When an O atom (bonded to 2 In and 1 Ga; 2.79 Å from the defect) at an O vacancy holding two H (charge 0; as two H on metals; the missing O was bonded to 2 In and 1 Zn; nearest metals In at 2.1 Å, In at 2.5 Å, Zn at 2.5 Å, Zn at 2.6 Å and Zn at 3.7 Å) in low-density a-InGaZnO₄ (ρ = 4.75 g/cm³) is calculated with r2SCAN meta-GGA (remark: not checked against measurements; a learned potential made the glass; with the core hole its sign may differ), the O 1s binding energy shift in the initial-state approximation, relative to the O mean in the pristine film is 0.40 eV and the initial-state contribution to the O 1s binding energy shift, referenced to the same atom with no defect present is -0.06 eV.